At the HSE06 + spin-orbit coupling level, Cs2In3 (space group No. 139) shows an undoped Seebeck coefficient at room temperature in the density-of-states scattering model of -313 uV/K, an undoped Seebeck coefficient at 600 K in the density-of-states scattering model of -184 uV/K and an undoped Seebeck coefficient at 900 K in the density-of-states scattering model of -135 uV/K.